## gallium monoarsenide (GaAs), Sn–As defect pair (Sn_Ga–As_Ga), charge 0, spin 1/2, about Cs symmetry, nucleus: As with 2 Ga at 2.45 Å and 1 Sn at 2.57 Å, 3.24 Å from the atom with the most spin
HSE06 results
remark: the isotropic part lacks core polarization; in a test radical the isotropic part was over 25% off the all-electron value
principal ⁷⁵As hyperfine value (smallest in size): 95.6 MHz
principal ⁷⁵As hyperfine value (middle in size): 95.9 MHz
principal ⁷⁵As hyperfine value (largest in size): 105 MHz